Relaxed structures from a DFT study of interstitial Na at the Cd core of the Frank partial of interstitial type in CdTe (F-43m)

They can include metastable forms and reference structures, such as a clean host or a free molecule. Learned potentials proposed many of the starting structures, and made any amorphous part.

The host after the guest has left (312 Cd and 312 Te atoms), relaxed in r2SCAN:
624
Lattice="24.1519 -24.6526 0.0031 23.9229 24.6526 -0.1369 0 0 18.5481" pbc="T T T"
Cd 36.143 -7.986 -0.058
Te 36.08 -5.125 -0.074
Cd 38.888 -4.791 -0.084
Cd 30.84 -3.265 -0.058
Te 38.846 -1.981 -0.101
Te 25.339 3.316 -0.056
Te 33.629 3.403 -0.102
Cd 28.079 4.222 -0.068
Cd 35.702 5.243 -0.104
Te 19.886 7.141 -0.06
Te 28.062 7.092 -0.086
Cd 22.614 8.012 -0.074
Cd 30.722 8.144 -0.104
Cd 38.539 9.338 -0.102
Te 22.694 10.867 -0.088
Te 30.771 11.019 -0.111
Te 14.651 11.639 -0.054
Cd 25.39 11.793 -0.1
Cd 17.428 12.19 -0.072
Cd 33.298 12.359 -0.124
Te 25.435 14.639 -0.113
Te 17.402 15.021 -0.092
Cd 28.094 15.636 -0.117
Te 28.092 18.475 -0.127
Cd 25.465 -22.226 -0.006
Te 25.302 -19.403 -0.014
Cd 27.94 -18.432 -0.018
Te 20.026 -15.699 -0.009
Te 27.939 -15.616 -0.018
Cd 30.63 -14.766 -0.017
Cd 22.66 -14.649 -0.019
Te 14.708 -12.487 0.028
Te 30.639 -11.952 -0.025
Te 22.654 -11.819 -0.019
Cd 33.408 -11.354 -0.03
Cd 17.28 -11.236 0.004
Cd 25.323 -10.84 -0.027
Te 9.519 -9.457 0.009
Te 33.362 -8.508 -0.043
Te 17.38 -8.394 0.002
Cd 12.07 -8.15 0.031
Te 25.36 -8.004 -0.031
Cd 19.959 -7.152 -0.015
Cd 28.067 -7.094 -0.039
Cd 6.784 -5.104 0.023
Te 19.985 -4.294 -0.017
Te 28.134 -4.255 -0.044
Cd 22.665 -3.3 -0.028
Te 6.728 -2.283 0.009
Cd 4.067 -1.391 -0.002
Te 31.105 -0.471 -0.049
Te 22.634 -0.444 -0.037
Cd 17.079 0.317 -0.027
Cd 25.362 0.457 -0.037
Te 17.039 3.33 0.023
Cd 19.771 4.255 -0.035
Te 11.871 8.555 0.029
Cd 14.712 8.771 -0.03
Te 12.241 -5.324 0.058
Cd 36.477 -0.166 0.105
Cd 11.84 5.799 0.305
Te 8.088 1.556 2.019
Cd 40.478 -1.408 2.106
Cd 13.689 -1.026 2.102
Cd 29.549 0.386 2.112
Cd 32.169 4.34 2.11
Te 40.258 -5.805 2.194
Cd 43.013 -5.163 2.197
Te 16.024 -4.67 2.248
Te 32.129 -4.517 2.236
Te 43.11 -2.351 2.155
Cd 8.076 -1.242 2.238
Te 40.507 1.395 2.182
Cd 37.702 1.812 2.163
Cd 5.387 2.395 2.193
Cd 45.521 2.408 2.176
Te 29.487 3.289 2.237
Te 12.879 4.11 2.244
Te 37.391 4.612 2.151
Cd 39.996 5.757 2.195
Te 23.982 7.082 2.247
Te 32.099 7.25 2.224
Cd 26.691 8.017 2.233
Cd 34.534 8.745 2.189
Te 26.746 10.872 2.222
Te 18.66 11.08 2.248
Te 34.691 11.586 2.203
Cd 21.391 11.865 2.233
Cd 29.406 11.909 2.215
Te 21.426 14.704 2.215
Te 29.47 14.763 2.203
Cd 24.119 15.599 2.208
Cd 16.095 16.027 2.224
Cd 32.058 15.969 2.206
Te 24.122 18.433 2.192
Cd 26.774 19.418 2.193
Cd 24.142 23.228 2.177
Te 24.225 -23.254 2.296
Te 21.403 -19.435 2.315
Cd 24.03 -18.418 2.308
Te 16.046 -16.074 2.333
Te 31.937 -15.751 2.292
Te 23.976 -15.595 2.305
Cd 18.635 -14.892 2.319
Cd 26.634 -14.631 2.296
Te 34.7 -12.356 2.315
Te 18.679 -12.061 2.316
Te 26.643 -11.805 2.296
Cd 13.299 -11.725 2.35
Cd 21.292 -10.916 2.302
Cd 29.345 -10.937 2.291
Te 37.443 -9.065 2.266
Te 21.336 -8.071 2.298
Te 29.366 -8.108 2.284
Cd 15.963 -7.526 2.291
Cd 32.115 -7.371 2.268
Cd 24.008 -7.069 2.29
Te 8.241 -5.853 2.321
Te 24.057 -4.222 2.283
Cd 34.931 -3.99 2.296
Cd 18.583 -3.389 2.304
Cd 26.769 -3.299 2.264
Te 2.856 -2.398 2.332
Te 34.904 -1.075 2.339
Te 18.526 -0.504 2.3
Te 26.788 -0.449 2.268
Cd 21.234 0.477 2.281
Te 21.19 3.34 2.283
Cd 23.935 4.225 2.261
Cd 15.668 4.591 2.266
Te 5.062 5.207 2.284
Cd 7.709 6.096 2.289
Te 15.858 7.509 2.276
Cd 18.612 8.22 2.259
Cd 13.357 12.727 2.267
Te 13.442 -8.89 2.373
Cd 10.818 -4.595 2.374
Cd 10.552 9.475 2.38
Te 10.891 -1.756 2.467
Cd 36.928 -0.353 4.155
Cd 38.933 -4.879 4.519
Te 39.128 -2.081 4.491
Cd 44.399 -1.423 4.471
Cd 33.521 0.476 4.488
Te 4.022 1.444 4.498
Te 44.33 1.385 4.505
Te 33.569 3.391 4.499
Cd 28.085 4.223 4.536
Te 41.415 5.049 4.513
Cd 35.889 5.148 4.508
Cd 11.796 5.47 4.453
Te 35.964 7.983 4.498
Cd 30.725 8.138 4.548
Cd 38.509 9.299 4.495
Te 30.772 11.01 4.54
Cd 25.391 11.8 4.54
Cd 33.307 12.341 4.542
Te 25.443 14.646 4.527
Te 17.384 14.998 4.545
Cd 28.103 15.649 4.522
Cd 20.129 15.696 4.534
Te 20.144 18.519 4.519
Te 28.122 18.49 4.504
Cd 22.827 19.408 4.512
Te 22.875 22.239 4.488
Cd 25.527 -22.236 4.569
Te 25.312 -19.412 4.621
Cd 20.094 -18.518 4.642
Cd 27.951 -18.44 4.608
Te 20.026 -15.709 4.639
Te 27.936 -15.62 4.609
Cd 30.622 -14.763 4.592
Cd 22.656 -14.646 4.627
Te 14.718 -12.519 4.646
Te 30.64 -11.947 4.609
Te 22.654 -11.816 4.625
Cd 33.401 -11.313 4.63
Cd 17.273 -11.223 4.622
Cd 25.325 -10.837 4.618
Te 33.368 -8.474 4.599
Te 17.363 -8.378 4.606
Te 25.366 -7.999 4.612
Cd 36.157 -7.997 4.602
Cd 19.957 -7.167 4.616
Cd 28.071 -7.088 4.604
Cd 6.812 -5.07 4.618
Te 36.123 -5.125 4.627
Te 19.999 -4.307 4.601
Te 28.141 -4.242 4.593
Cd 14.708 -3.926 4.64
Cd 30.901 -3.435 4.57
Cd 22.675 -3.297 4.596
Te 6.849 -2.239 4.583
Cd 4.165 -1.375 4.622
Te 30.874 -0.541 4.559
Te 22.663 -0.441 4.588
Cd 17.126 0.414 4.625
Cd 25.394 0.466 4.582
Cd 41.679 2.247 4.604
Cd 8.975 2.362 4.551
Te 25.349 3.321 4.58
Te 16.992 3.369 4.584
Cd 19.751 4.257 4.591
Te 8.987 5.167 4.612
Te 19.883 7.141 4.581
Te 28.064 7.089 4.553
Cd 22.612 8.013 4.566
Te 11.855 8.315 4.633
Cd 14.663 8.736 4.579
Te 22.697 10.868 4.552
Te 14.615 11.601 4.589
Cd 17.393 12.163 4.562
Te 9.518 -9.47 4.672
Cd 12.043 -8.106 4.696
Te 14.6 -1.068 4.691
Te 12.153 -5.272 4.765
Te 11.718 1.763 4.949
Cd 11.568 -1.097 5.096
Cd 37.81 1.999 5.302
Cd 42.998 -5.163 6.842
Te 43.155 -2.353 6.811
Cd 40.553 -1.383 6.818
Te 35.048 -0.812 6.818
Te 7.68 1.401 6.819
Te 40.225 1.392 6.834
Cd 45.595 2.392 6.806
Cd 32.164 4.276 6.846
Te 37.399 4.401 6.778
Cd 39.909 5.757 6.779
Te 29.458 14.759 6.847
Cd 24.116 15.603 6.843
Cd 32.039 15.977 6.848
Te 24.134 18.439 6.828
Cd 26.788 19.426 6.818
Cd 24.16 23.243 6.787
Te 24.306 -23.237 6.916
Te 29.216 -19.399 6.94
Cd 24.032 -18.418 6.939
Te 16.012 -16.077 6.95
Te 31.921 -15.71 6.923
Te 23.989 -15.594 6.941
Cd 18.607 -14.895 6.945
Cd 26.65 -14.63 6.933
Te 34.706 -12.397 6.925
Te 18.66 -12.059 6.944
Te 26.659 -11.8 6.933
Cd 21.277 -10.92 6.942
Cd 29.36 -10.919 6.928
Te 37.446 -9.068 6.922
Te 21.328 -8.072 6.937
Te 29.401 -8.082 6.92
Cd 32.153 -7.327 6.92
Cd 24 -7.067 6.927
Te 40.251 -5.815 6.855
Te 16.112 -4.747 6.937
Te 32.204 -4.458 6.908
Te 24.05 -4.218 6.921
Cd 34.99 -3.784 6.916
Cd 18.63 -3.377 6.92
Cd 26.765 -3.305 6.909
Te 2.88 -2.388 6.924
Te 18.572 -0.499 6.919
Te 26.792 -0.451 6.912
Cd 29.533 0.433 6.902
Cd 21.266 0.482 6.903
Cd 5.072 2.444 6.904
Te 21.183 3.345 6.909
Te 29.47 3.3 6.88
Cd 23.927 4.229 6.892
Cd 7.726 6.152 6.92
Te 23.982 7.084 6.885
Te 32.121 7.186 6.854
Te 15.831 7.493 6.913
Cd 26.689 8.016 6.869
Cd 18.604 8.217 6.897
Cd 34.575 8.674 6.853
Cd 10.555 9.413 6.922
Te 26.741 10.87 6.862
Te 18.651 11.074 6.882
Te 34.708 11.521 6.85
Cd 21.384 11.861 6.867
Cd 29.401 11.906 6.857
Cd 13.353 12.725 6.914
Te 21.424 14.702 6.854
Cd 16.1 16.02 6.869
Te 21.411 -19.449 6.956
Cd 13.31 -11.772 6.967
Te 13.459 -8.936 6.984
Cd 15.992 -7.599 6.953
Te 8.176 -5.845 6.971
Cd 8.088 -1.41 6.972
Cd 15.93 4.543 6.975
Cd 10.707 -4.52 7.1
Te 12.998 4.723 7.108
Te 10.763 -1.75 7.613
Te 12.027 2.142 7.655
Cd 37.062 0.029 8.726
Te 14.557 -0.91 8.826
Cd 9.231 2.527 8.816
Te 39.036 -2.049 9.081
Cd 44.438 -1.409 9.129
Te 44.272 1.4 9.086
Cd 41.623 2.315 9.131
Cd 35.877 4.96 9.148
Te 41.37 5.103 9.111
Te 36.016 7.831 9.131
Cd 38.51 9.273 9.137
Cd 22.835 19.427 9.143
Te 22.911 22.257 9.119
Te 30.647 -11.939 9.248
Cd 33.418 -11.339 9.244
Cd 25.323 -10.839 9.249
Te 33.374 -8.487 9.234
Te 25.365 -8.001 9.243
Cd 36.146 -7.932 9.225
Cd 28.072 -7.096 9.238
Te 36.092 -5.052 9.245
Cd 38.917 -4.85 9.173
Te 28.136 -4.247 9.23
Cd 14.686 -3.754 9.166
Cd 30.881 -3.425 9.232
Cd 22.669 -3.3 9.243
Te 30.943 -0.537 9.224
Te 22.649 -0.443 9.233
Cd 17.077 0.314 9.246
Cd 25.378 0.46 9.228
Te 25.336 3.316 9.213
Te 33.554 3.301 9.19
Cd 28.064 4.228 9.201
Cd 19.77 4.256 9.239
Te 9.07 5.265 9.229
Te 19.882 7.141 9.216
Te 28.064 7.089 9.188
Cd 22.607 8.015 9.201
Cd 30.737 8.108 9.172
Cd 14.713 8.769 9.246
Te 22.686 10.87 9.191
Te 30.778 10.986 9.166
Te 14.655 11.637 9.225
Cd 25.38 11.796 9.177
Cd 17.432 12.189 9.207
Cd 33.311 12.324 9.165
Te 25.425 14.642 9.168
Te 17.404 15.019 9.191
Cd 28.082 15.645 9.16
Cd 20.149 15.715 9.175
Te 20.154 18.536 9.158
Te 28.082 18.482 9.154
Cd 25.449 -22.228 9.291
Te 25.299 -19.403 9.264
Cd 20.075 -18.515 9.263
Cd 27.937 -18.428 9.259
Te 20.014 -15.704 9.262
Te 27.942 -15.611 9.257
Cd 30.633 -14.755 9.258
Cd 22.649 -14.652 9.255
Te 14.705 -12.538 9.292
Te 22.653 -11.821 9.256
Cd 17.269 -11.257 9.272
Te 9.524 -9.489 9.291
Te 17.379 -8.411 9.273
Cd 12.07 -8.164 9.309
Cd 19.957 -7.158 9.256
Te 12.242 -5.337 9.334
Cd 6.772 -5.095 9.301
Te 19.99 -4.298 9.255
Te 6.715 -2.276 9.289
Cd 4.051 -1.388 9.285
Cd 33.683 0.335 9.273
Te 3.931 1.432 9.257
Te 17.039 3.328 9.297
Te 11.872 8.558 9.304
Cd 11.841 5.801 9.578
Cd 37.717 1.962 10.42
Cd 40.509 -1.318 11.349
Te 8.09 1.559 11.293
Te 43.117 -2.326 11.431
Cd 13.687 -1.029 11.371
Cd 34.599 8.636 11.443
Te 37.447 -9.053 11.529
Te 40.251 -5.797 11.492
Cd 42.998 -5.138 11.473
Te 16.027 -4.682 11.518
Cd 8.075 -1.239 11.512
Te 26.791 -0.456 11.54
Cd 29.532 0.425 11.548
Cd 21.237 0.474 11.55
Te 40.366 1.463 11.484
Cd 5.39 2.398 11.467
Cd 45.438 2.381 11.452
Te 29.458 3.295 11.523
Te 12.88 4.112 11.517
Cd 23.933 4.225 11.539
Cd 32.15 4.275 11.524
Cd 15.669 4.59 11.54
Cd 39.989 5.779 11.461
Te 23.977 7.08 11.519
Te 32.125 7.182 11.488
Cd 26.684 8.014 11.507
Cd 18.612 8.223 11.537
Te 26.741 10.868 11.492
Te 18.659 11.083 11.529
Te 34.72 11.492 11.466
Cd 21.388 11.872 11.513
Cd 29.399 11.907 11.473
Cd 13.357 12.737 11.536
Te 21.42 14.711 11.502
Te 29.466 14.761 11.47
Cd 24.111 15.61 11.487
Cd 16.1 16.037 11.507
Cd 32.051 15.972 11.467
Te 24.109 18.445 11.475
Cd 26.76 19.426 11.472
Cd 24.112 23.235 11.476
Te 24.164 -23.248 11.575
Te 21.382 -19.45 11.584
Cd 24.01 -18.424 11.579
Te 16.024 -16.061 11.6
Te 31.94 -15.745 11.564
Te 23.97 -15.599 11.576
Cd 18.626 -14.892 11.588
Cd 26.629 -14.631 11.568
Te 34.702 -12.347 11.59
Te 18.672 -12.062 11.589
Cd 13.307 -11.762 11.613
Te 26.647 -11.803 11.569
Cd 21.286 -10.918 11.575
Cd 29.349 -10.928 11.565
Te 13.448 -8.922 11.642
Te 21.333 -8.072 11.571
Te 29.379 -8.096 11.561
Cd 15.963 -7.54 11.56
Cd 32.134 -7.364 11.556
Cd 24.007 -7.071 11.565
Te 8.238 -5.852 11.589
Cd 10.817 -4.596 11.645
Te 32.151 -4.502 11.555
Te 24.057 -4.223 11.556
Cd 34.916 -3.772 11.571
Cd 18.583 -3.394 11.574
Cd 26.771 -3.31 11.558
Te 2.829 -2.389 11.617
Te 34.963 -0.871 11.631
Te 18.529 -0.508 11.57
Te 21.189 3.337 11.555
Te 37.396 4.549 11.566
Te 5.066 5.21 11.556
Cd 7.713 6.101 11.562
Te 15.859 7.508 11.551
Te 10.889 -1.758 11.738
Cd 10.555 9.483 11.654
Te 39.174 -2.039 13.728
Cd 11.8 5.475 13.726
Cd 25.514 -22.235 13.824
Cd 36.155 -7.96 13.847
Te 36.11 -5.092 13.836
Cd 38.916 -4.828 13.811
Cd 44.329 -1.418 13.798
Te 4.011 1.447 13.763
Te 44.228 1.398 13.8
Cd 8.983 2.365 13.822
Te 41.392 5.122 13.808
Te 28.064 7.085 13.819
Te 35.978 7.921 13.813
Cd 22.612 8.011 13.843
Cd 30.724 8.137 13.791
Cd 38.528 9.28 13.793
Te 22.698 10.867 13.826
Te 30.773 11.009 13.789
Cd 25.391 11.8 13.812
Cd 17.393 12.176 13.841
Cd 33.31 12.333 13.765
Te 25.443 14.646 13.798
Te 17.379 15.012 13.834
Cd 20.122 15.719 13.816
Cd 28.102 15.651 13.789
Te 20.124 18.544 13.803
Te 28.121 18.492 13.772
Cd 22.81 19.425 13.794
Te 22.819 22.259 13.784
Te 25.312 -19.411 13.885
Cd 20.104 -18.509 13.915
Cd 27.95 -18.437 13.877
Te 20.023 -15.701 13.909
Te 27.936 -15.618 13.88
Cd 30.623 -14.76 13.865
Cd 22.655 -14.644 13.898
Te 14.713 -12.534 13.927
Te 30.642 -11.944 13.881
Te 22.651 -11.816 13.897
Cd 33.403 -11.305 13.907
Cd 17.267 -11.229 13.899
Cd 25.323 -10.842 13.89
Te 9.522 -9.478 13.921
Te 33.371 -8.466 13.886
Te 17.36 -8.383 13.88
Te 25.359 -8.005 13.886
Cd 19.953 -7.17 13.889
Cd 28.064 -7.099 13.885
Cd 6.81 -5.066 13.886
Te 19.995 -4.31 13.874
Te 28.12 -4.256 13.883
Cd 14.71 -3.931 13.908
Cd 30.874 -3.437 13.891
Cd 22.671 -3.3 13.871
Te 6.843 -2.236 13.855
Cd 4.16 -1.371 13.896
Te 30.811 -0.553 13.918
Te 22.658 -0.444 13.858
Cd 36.955 -0.331 13.874
Cd 33.524 0.249 13.931
Cd 17.128 0.413 13.896
Cd 25.389 0.462 13.864
Cd 37.55 2.312 13.896
Cd 41.589 2.336 13.862
Te 25.342 3.316 13.855
Te 33.505 3.298 13.863
Te 16.992 3.368 13.858
Cd 28.077 4.218 13.869
Cd 19.752 4.255 13.866
Cd 35.684 5.11 13.855
Te 8.991 5.169 13.884
Te 19.884 7.14 13.855
Te 11.857 8.319 13.905
Cd 14.665 8.74 13.852
Te 14.617 11.604 13.857
Cd 12.047 -8.114 13.955
Te 12.156 -5.279 14.031
Te 14.603 -1.072 13.959
Te 11.726 1.766 14.22
Cd 11.573 -1.093 14.364
Te 40.223 -5.781 16.149
Cd 42.972 -5.13 16.122
Cd 34.976 -3.797 16.144
Te 43.034 -2.313 16.128
Te 35.18 -0.926 16.08
Te 7.683 1.401 16.085
Cd 45.594 2.39 16.051
Te 37.391 4.487 16.142
Cd 39.946 5.787 16.133
Te 32.095 7.241 16.114
Cd 26.695 8.014 16.141
Cd 34.527 8.735 16.107
Te 26.746 10.869 16.128
Te 34.694 11.57 16.1
Cd 21.386 11.863 16.141
Cd 29.405 11.907 16.113
Te 21.426 14.704 16.123
Te 29.463 14.761 16.109
Cd 24.119 15.603 16.115
Cd 32.044 15.978 16.098
Te 24.136 18.439 16.094
Cd 26.792 19.423 16.091
Cd 24.155 23.242 16.062
Te 24.306 -23.237 16.175
Te 21.42 -19.45 16.221
Te 29.216 -19.398 16.208
Cd 24.04 -18.418 16.206
Te 31.921 -15.711 16.195
Te 23.988 -15.594 16.211
Cd 18.623 -14.883 16.224
Cd 26.65 -14.633 16.206
Te 34.706 -12.4 16.198
Te 18.66 -12.05 16.221
Cd 13.31 -11.758 16.241
Te 26.655 -11.805 16.206
Cd 21.278 -10.917 16.216
Cd 29.356 -10.927 16.202
Te 37.438 -9.068 16.167
Te 21.323 -8.072 16.211
Te 29.393 -8.094 16.197
Cd 15.992 -7.593 16.227
Cd 32.14 -7.313 16.204
Cd 23.995 -7.07 16.202
Te 8.181 -5.844 16.233
Te 16.11 -4.742 16.21
Te 32.183 -4.461 16.212
Te 24.036 -4.224 16.196
Cd 18.63 -3.376 16.193
Cd 26.749 -3.304 16.205
Te 2.874 -2.389 16.195
Cd 8.093 -1.41 16.24
Cd 40.392 -1.365 16.182
Te 18.569 -0.498 16.192
Te 26.76 -0.454 16.194
Cd 21.264 0.481 16.176
Te 40.195 1.434 16.162
Cd 5.075 2.446 16.164
Te 21.182 3.343 16.183
Te 29.47 3.282 16.171
Cd 23.929 4.224 16.175
Cd 32.154 4.327 16.241
Cd 15.93 4.544 16.248
Cd 7.727 6.151 16.191
Te 23.987 7.08 16.157
Te 15.832 7.495 16.186
Cd 18.606 8.217 16.172
Cd 10.555 9.411 16.195
Te 18.653 11.075 16.155
Cd 13.353 12.728 16.178
Cd 16.085 16.05 16.151
Te 16.024 -16.053 16.258
Te 13.458 -8.924 16.254
Cd 10.712 -4.519 16.364
Cd 29.517 0.381 16.357
Te 12.999 4.724 16.383
Te 10.768 -1.748 16.88
Te 12.027 2.143 16.928
Cd 37.765 2.079 17.68
Te 14.557 -0.903 18.103
Cd 9.227 2.525 18.089
Cd 41.729 2.279 18.349
Cd 14.686 -3.746 18.44
Cd 44.428 -1.428 18.399
Te 44.364 1.386 18.376
Te 41.421 5.072 18.414
Te 35.986 8.04 18.419
Cd 20.147 15.716 18.442
Te 20.155 18.537 18.415
Cd 22.841 19.416 18.413
Te 22.904 22.247 18.389
Cd 20.106 -18.507 18.535
Te 3.945 1.428 18.519
Te 9.068 5.264 18.503
